Computed values

[RPBE] •Ga≡As3 defect near the HfO2/GaAs(110) interface, 1.0 Å into the GaAs from interface 2, the lower (110) face of GaAs against HfO2, total charge 0, reaction: Ga• + H2O → Ga-OH + H (remark: one path at one site in one model; the released atom ends up bonded, not free; not checked against measurements): energy of the transition state with respect to the neutral dangling bond plus free H2O = 1.15 eV, formation energy of the final state from the neutral dangling bond and gas-phase H2O = 0.58 eV
[DFT (r2SCAN)] •Ga≡N3 defect near the interface of SiO2 on polar-face Al0.25Ga0.75N, 0.6 Å into the Al0.25Ga0.75N from interface 1, the metal face, (0001), of Al0.25Ga0.75N against SiO2, total charge 0, reaction: among the atoms of Ga• + H2O, a step that breaks Ga-O and O-H and forms Al-O, Ga-H, Ga-O and Ga-O (remark: one path at one site in one model; a more direct path may be much lower; may include a change elsewhere in the stack; not checked against measurements): energy of the transition state with respect to the neutral dangling bond plus free H2O = 0.09 eV
[HISS] Ge dangling bond back-bonded to three Ge atoms near the GeO2/Ge(001) interface, 1.5 Å into the Ge from interface 2, total charge 0, reaction: Ge• + H2O → Ge-OH + H (remark: one path at one site in one model; more than one step, with one saddle converged; not checked against measurements): energy of the transition state with respect to the neutral dangling bond plus free H2O = 1.67 eV
[RPBE] a Si dangling bond (backed by three C) near the interface of SiO2 on the polar faces of 4H-SiC (model 3), 0.6 Å into the 4H-SiC from interface 1, the Si face, (0001), of 4H-SiC against SiO2, total charge 0, reaction: Si• + H2O → Si-OH + H (remark: one path at one site in one model; the released atom ends up bonded, not free; the top is that of the reactants' approach, before the bond breaks; not checked against measurements): energy of the transition state with respect to the neutral dangling bond plus free H2O = 0.31 eV